Calculated properties

Compound; Space group; Functional; E_mix (ref. CdTe and HgTe, both P42/mnm) [meV per atom]
CdHgTe2; Pmn21; HSE06 hybrid DFT; -0.390